dielectric-dependent range-separated hybrid r2SCAN gives the vacancy V_S in free-standing ML 2H-MoS₂ (4% tensile biaxial strain) a favored charge state with the Fermi energy at the gap centre of 0.00 e, an upper limit of the stable charge-state range of 0.00 e and a minimum stable defect charge q_min of -1 e.